At the GGA-PBEsol level, Cd4Se3Te (Cm) (+2.25% shear strain between [010] and [100]) (remark: doubtful: the gap is so narrow that the bands may be inverted) shows an average electron effective mass of 0.04 m₀.
In experiments on NaI (Fm-3m), the band gap is 5.9 eV. At the B3LYP level, CsCl-type NaI shows a computed band gap of 3.65 eV.
At the GGA-PBEsol level, Al2Mo (P4/mmm, #123) (remark: without LO-TO splitting) shows a highest optical phonon frequency at Γ of 383 cm⁻¹.
At the DFT-LDA level, Cu2PdH2 (I4/mmm) (remark: doubtful: it includes the strain energy of another functional's geometry) shows a formation energy per atom of -0.04 eV atom⁻¹.
According to PBE+D3(BJ), Sn3VS8 (P2/m, #10) (-0.8% uniaxial strain along [010]) has a total magnetic moment per atom of 0.06 μ_B/atom.
According to r²SCAN, YSc2In3N6 (I4mm) (remark: doubtful) has a hole effective mass (harmonic mean over directions) of 0.675 m₀.
At the GGA-PBEsol level, Ti2ScKO6 (I-42m, #121) shows a hole effective mass (harmonic mean over directions) of 1.031 m₀.
In experiments on unstrained RbCl (NaCl type, Fm-3m), the band gap is 8.2 eV. According to GLLB-SC, RbCl (Pm-3m, #221) (-0.5% biaxial strain in the (110) plane) has a computed minimum direct energy gap of 9.518 eV.
At the HSE06@PBE level, Zr3Se2S4 (P-1) (+1% biaxial strain in the (001) plane) shows a computed band gap of 1.66 eV.
At the MACE-MPA-0 (machine-learned potential) level, Ni4Si3Ge (Pm, #6) (-3.6% biaxial strain in the (010) plane, other dimensions held) shows an E_strained − E_unstrained of 40.28 meV per atom and a mean biaxial stress (tension positive) of -15.70 GPa.
At the rSCAN level, Al6NbTa (C2/m, #12) shows a density of states within about 0.2 eV of the Fermi energy of 0.117 states/eV per atom.
At the DFT-LDA level, SrBaO2 (R-3m, #166) (P2/m order) shows a total-energy difference E − E(ordered R-3m) of 0.000 meV per atom.